Ruddlesden-Popper-type Sr₅Ti₄O₁₃ with calcium substituting for 1 of the strontium atoms in 2 formula units, stress-free P1 structure
functional: r²SCAN+rVV10
remark: not checked against measurements
normalised weight w_O at the valence band edge: 0.98
normalised weight w_Ti at the conduction band edge: 0.95

perovskite SrTiO₃:Ba (4 Ba_Sr per 8 f.u.), one quasi-random cell, (110) film at -2% biaxial strain, space group Ama2
functional: r²SCAN+rVV10
remark: not checked against measurements; for one orientation of the dopants
normalised weight w_O at the valence band edge: 0.99
normalised weight w_Ti at the conduction band edge: 0.93

ZnO:Be (rock salt, 4 Be_Zn in 16 f.u.), single quasirandom supercell with P1 symmetry at zero stress
functional: r²SCAN+rVV10
remark: not checked against measurements; the rock-salt cell is probably only metastable; the rock-salt cell is far from its ideal form; functionals give different forms of the rock-salt cell
normalised weight w_O at the valence band edge: 0.70
normalised weight w_Zn at the valence band edge: 0.30
normalised weight w_Zn at the conduction band edge: 0.54
normalised weight w_O at the conduction band edge: 0.42

perovskite BaTiO₃ with 1 Y substituting for Ti and 1 H interstitial per 8 formula units, lowest-energy configuration found, zero stress, space group P1
functional: r²SCAN+rVV10
remark: not checked against measurements
normalised weight w_O at the valence band edge: 0.99
normalised weight w_Ti at the conduction band edge: 0.89
normalised weight w_O at the conduction band edge: 0.10

anatase-phase TiO₂/SiO₂ superlattice with (001) interfaces, layers alternately 5 and 1 cation planes thick, unstressed cell, SG I4̄m2
functional: r²SCAN+rVV10
remark: not checked against measurements; functionals give different space groups
normalised weight w_O at the valence band edge: 0.91
normalised weight w_Ti at the valence band edge: 0.09
normalised weight w_Ti at the conduction band edge: 0.98

perovskite CaTiO₃:C (1 C_Ti per 8 f.u.), stress-free P1 structure
functional: r²SCAN+rVV10
remark: not checked against measurements
normalised weight w_O at the valence band edge: 0.95
normalised weight w_Ti at the conduction band edge: 0.95

perovskite-phase SrZrO₃ with Y occupying 1 of the Zr sites and F occupying 1 of the O sites in 8 formula units, lowest-energy configuration found, zero stress, space group P1
functional: r²SCAN+rVV10
remark: not checked against measurements
normalised weight w_O at the valence band edge: 0.86
normalised weight w_Y at the valence band edge: 0.10
normalised weight w_Zr at the conduction band edge: 0.87
normalised weight w_Sr at the conduction band edge: 0.07
normalised weight w_O at the conduction band edge: 0.06

perovskite BaTiO3 with 1 Al for Ti and 1 Nb for Ti in 8 formula units, lowest arrangement found, stress-free, space group Cm
functional: r²SCAN+rVV10
remark: not checked against measurements
normalised weight w_O at the valence band edge: 0.99
normalised weight w_Ti at the conduction band edge: 0.69
normalised weight w_Nb at the conduction band edge: 0.21
normalised weight w_O at the conduction band edge: 0.09

perovskite BaZrO3 with 1 Y for Zr and 1 F for O in 8 formula units, lowest arrangement found, stress-free, space group Cm
functional: r²SCAN+rVV10
remark: not checked against measurements
normalised weight w_O at the valence band edge: 0.99
normalised weight w_Zr at the conduction band edge: 0.89
normalised weight w_Ba at the conduction band edge: 0.06